DFT results

YPd4In3 (space group P4/mmm)
functional: r2SCAN meta-GGA
number of 4d electrons per yttrium atom in filled states: 1.9
E_F-referenced center of mass of the occupied Y 4d partial DOS: -3.01 eV
number of 4d electrons per palladium atom in filled states: 9.3
E_F-referenced center of mass of the occupied Pd 4d partial DOS: -3.30 eV
number of 5s electrons per indium atom in filled states: 1.1
E_F-referenced center of mass of the occupied In 5s partial DOS: -6.38 eV

Pd7Al2Si2 (space group Imm2)
functional: r2SCAN meta-GGA
number of 4d electrons per palladium atom in filled states: 9.3
E_F-referenced center of mass of the occupied Pd 4d partial DOS: -3.72 eV
number of 3p electrons per aluminum atom in filled states: 2.1
E_F-referenced center of mass of the occupied Al 3p partial DOS: -3.84 eV
number of 3p electrons per silicon atom in filled states: 2.7
E_F-referenced center of mass of the occupied Si 3p partial DOS: -4.45 eV

TlPrTe2 (space group R-3m)
functional: r2SCAN+rVV10
number of 6s electrons per thallium atom in filled states: 1.9
Tl 6s-band center vs. VBM (occupied states): -5.22 eV
number of 6p electrons per thallium atom in filled states: 1.0
number of 5d electrons per praseodymium atom in filled states: 1.9
number of 5s electrons per tellurium atom in filled states: 1.7
Te 5s-band center vs. VBM (occupied states): -10.97 eV

Y2CoRhGa4 (space group Amm2)
functional: r2SCAN meta-GGA
number of 4d electrons per yttrium atom in filled states: 2.1
E_F-referenced center of mass of the occupied Y 4d partial DOS: -2.50 eV
number of 3d electrons per cobalt atom in filled states: 7.9
E_F-referenced center of mass of the occupied Co 3d partial DOS: -1.65 eV
number of 4d electrons per rhodium atom in filled states: 8.4
E_F-referenced center of mass of the occupied Rh 4d partial DOS: -2.60 eV

Ca2Ag3Au4 (space group Fmmm)
functional: r2SCAN meta-GGA
number of 4d electrons per silver atom in filled states: 9.9
E_F-referenced center of mass of the occupied Ag 4d partial DOS: -5.02 eV
number of 5d electrons per gold atom in filled states: 9.8
E_F-referenced center of mass of the occupied Au 5d partial DOS: -4.41 eV

FeI2F2 (space group Cmmm)
functional: r2SCAN+U+rVV10
number of 3d electrons per iron atom in filled states: 5.8
E_F-referenced center of mass of the occupied Fe 3d partial DOS: -6.61 eV
number of 5p electrons per iodine atom in filled states: 5.0
E_F-referenced center of mass of the occupied I 5p partial DOS: -2.66 eV
number of 2p electrons per fluorine atom in filled states: 5.7
E_F-referenced center of mass of the occupied F 2p partial DOS: -4.16 eV

LaAcSn6 (space group P4/mmm)
functional: r2SCAN meta-GGA
number of 5d electrons per lanthanum atom in filled states: 2.3
E_F-referenced center of mass of the occupied La 5d partial DOS: -2.87 eV
number of 4f electrons per lanthanum atom in filled states: 0.2
E_F-referenced center of mass of the occupied La 4f partial DOS: -1.16 eV
number of 6d electrons per actinium atom in filled states: 2.5
E_F-referenced center of mass of the occupied Ac 6d partial DOS: -3.30 eV

CsCmGeS4 (space group P212121)
functional: r2SCAN+rVV10
number of 5p electrons per cesium atom in filled states: 6.0
Cs 5p-band center vs. VBM (occupied states): -7.43 eV
Cm 6d orbital occupancy per atom: 1.8
Cm 5f orbital occupancy per atom: 7.1
ε_5f − E_VBM (Cm, occupied states): -2.13 eV
number of 4s electrons per germanium atom in filled states: 1.1

La2Co3CuGe4 (space group P-4m2)
functional: r2SCAN meta-GGA
number of 5d electrons per lanthanum atom in filled states: 2.3
E_F-referenced center of mass of the occupied La 5d partial DOS: -2.75 eV
number of 4f electrons per lanthanum atom in filled states: 0.2
E_F-referenced center of mass of the occupied La 4f partial DOS: -1.66 eV
number of 3d electrons per cobalt atom in filled states: 7.9
E_F-referenced center of mass of the occupied Co 3d partial DOS: -1.61 eV

BaPd3Ge2 (space group P6/mmm)
functional: r2SCAN meta-GGA
number of 5p electrons per barium atom in filled states: 6.0
E_F-referenced center of mass of the occupied Ba 5p partial DOS: -14.05 eV
number of 4d electrons per palladium atom in filled states: 9.4
E_F-referenced center of mass of the occupied Pd 4d partial DOS: -3.56 eV
number of 4s electrons per germanium atom in filled states: 1.5
E_F-referenced center of mass of the occupied Ge 4s partial DOS: -9.35 eV

Ba6BiSe2I3 (space group C2/m)
functional: r2SCAN+rVV10
number of 4p electrons per selenium atom in filled states: 5.4
E_F-referenced center of mass of the occupied Se 4p partial DOS: -3.86 eV
number of 5p electrons per iodine atom in filled states: 5.7
E_F-referenced center of mass of the occupied I 5p partial DOS: -5.54 eV

Gd2Rh2Cd (space group Immm)
functional: r2SCAN meta-GGA
number of 4d electrons per cadmium atom in filled states: 9.9
E_F-referenced center of mass of the occupied Cd 4d partial DOS: -9.08 eV

Li4MgPt2Al (space group P-4m2)
functional: r2SCAN meta-GGA
number of 5d electrons per platinum atom in filled states: 9.4
E_F-referenced center of mass of the occupied Pt 5d partial DOS: -3.33 eV
number of 3p electrons per aluminum atom in filled states: 2.6
E_F-referenced center of mass of the occupied Al 3p partial DOS: -3.04 eV

SrCuAu4Sn2 (space group R-3m)
functional: r2SCAN meta-GGA
number of 5p electrons per tin atom in filled states: 3.1
E_F-referenced center of mass of the occupied Sn 5p partial DOS: -3.36 eV

Cm2B4O9 (space group P-1)
functional: r2SCAN meta-GGA
Cm 6d orbital occupancy per atom: 1.1
ε_6d − E_VBM (Cm, occupied states): -3.50 eV
Cm 5f orbital occupancy per atom: 7.1
ε_5f − E_VBM (Cm, occupied states): -0.87 eV
number of 2p electrons per boron atom in filled states: 1.0
B 2p-band center vs. VBM (occupied states): -5.98 eV

MoBe12 (space group I4/mmm)
functional: r2SCAN meta-GGA
number of 4d electrons per molybdenum atom in filled states: 5.2
E_F-referenced center of mass of the occupied Mo 4d partial DOS: -2.67 eV